{"compound": "ordered inverse spinel dizinc stannate", "space_group": "P4122, no. 91", "system": "scandium-for-zinc substitution (Sc_{Zn}), on the 4a site with 6 O neighbours at a mean 2.13 Å", "method": "DD-RSH-CAM", "remark": "a further charge may be stable; this method missed its lab check", "q_max (stable charge states) [e]": 1, "lowest stable charge state [e]": 0.00}
{"compound": "Ga2O3 in the amorphous state", "system": "Ga atom (bonded to 4 O; 3.94 Å from the defect) at interstitial H (charge -1; as a hydroxyl; nearest metals Ga at 2.4 Å, Ga at 2.5 Å, Ga at 2.7 Å, Ga at 2.9 Å and Ga at 3.2 Å)", "method": "LAK on r²SCAN geometries", "remark": "such values missed their lab check; a learned potential made the glass; metals trap two of the electrons; includes a lasting rearrangement of the glass", "C_Q (e²qQ/h) of ⁷¹Ga [MHz]": 27.4}